Calculated properties

Formula, Symmetry, Theory, Mean atomic volume [Å^3/atom]
NaPbLaF₆, No. 143, r2SCAN+rVV10, 14.2